First-principles data

Task: estimate the HSE06 hybrid DFT result for interstitial oxygen close to the interface of m-HfO2(001) with amorphous SiO2 (0.1 Å from interface 2 in a-SiO2, bonded to 2 Si for q = 0 and to 2 Si for q = -2) (remark: one site in one model; includes a wider rearrangement of the stack; the defect moves or rebonds away from this site; its depth differs with its charge; this method missed its lab check; includes rebonding).
Answer: mass-weighted displacement ΔQ between the charge states (0/-2) 14.9 amu^½ Å

Task: estimate the r2SCAN meta-GGA result for Au at the N position in Ta$_4$N$_5$ [I4/m, No. 87] (lowest-energy inequivalent site) (remark: not checked against measurements).
Answer: solution energy (against bulk Au and N2) 5.35 eV

Task: estimate the r2SCAN meta-GGA result for an O atom (bonded to 2 In and 1 Zn; 3.83 Å from the defect) at an O vacancy holding one H (charge +1; as H on metal; the missing O was bonded to 1 In, 1 Ga and 1 Zn; nearest metals Ga at 1.7 Å, Zn at 1.8 Å, In at 2.3 Å, Zn at 3.4 Å and In at 3.5 Å) in amorphous mixed oxide of indium, gallium and zinc in the atomic proportions 5:1:3 (remark: not checked against measurements; a learned potential made the glass; without the cell's charged background, about 0.2 eV higher per unit of positive charge; with the core hole its sign may differ).
Answer: initial-state O 1s binding-energy shift (relative to its element's mean in the defect-free film) -0.09 eV and initial-state O 1s binding-energy shift (relative to the same atom without the defect) -0.01 eV

Q: What does r2SCAN meta-GGA give for polar orthorhombic (Pca21) HfO2 with Eu on 18.8% of the cation sites and compensating vacancies on 4.69% of the O sites (stress-free, one quasi-random Hf26Eu6O61 cell) (remark: not checked against measurements; the polar phase is strongly distorted; a more distorted form of the stress-free polar phase is lower)?
A: The lattice constant a is 5.251 Å, the lattice constant b is 5.141 Å and the lattice constant c is 5.169 Å.

Q: What does binary-encounter-Bethe (BEB) theory on G0W0 levels//ωB97X-D3(BJ) give for gaseous Mo(NtBu)Br (name: bromo(tert-butylimido)molybdenum) (remark: not checked against measurements)?
A: The peak total electron-impact ionization cross section is 23.8 Å² and the electron energy at the peak of the ionization cross section is 69 eV.

Task: estimate the r2SCAN with half a core hole result for an O atom (neighbours Ga at 1.88 Å (which has 5 O), Ga at 1.92 Å (5 O), Ga at 1.93 Å (5 O), In at 2.39 Å (6 O)) in amorphous mixed oxide of indium, gallium and zinc in the atomic proportions 1:3:2 (quenched, defect-free, sample ID 8, 1 eV broadening applied, energy calibrant: measured ZnO peak) (remark: such values missed their lab check; a learned potential made the glass).
Answer: onset of the O K-edge absorption (where the cross-section reaches 0.25 Mb) 532.74 eV, centroid of the O K-edge absorption (over 528 to 548 eV) 539.90 eV, peak energy of the O K-edge absorption (1st of 3 peaks) 534.6 eV, peak energy of the O K-edge absorption (2nd of 3 peaks) 538.3 eV and peak energy of the O K-edge absorption (3rd of 3 peaks) 543.7 eV

Q: What does RPBE at r2SCAN's lattice give for B on Mg's site in MgO [Fm-3m] (charge 0, C3v symmetry, local vibrational mode: the 2nd highest of 2, 2-fold degenerate) (remark: its lab check passed, but had no case like this)?
A: The harmonic wavenumber is 762 cm-1.

Task: estimate the rev-vdW-DF2 result for the reaction Rh(Cp)* → Rh* + (Cp)* on Rh(100) (remark: this method missed its lab check).
Answer: activation barrier from the adsorbed reactant 0.63 eV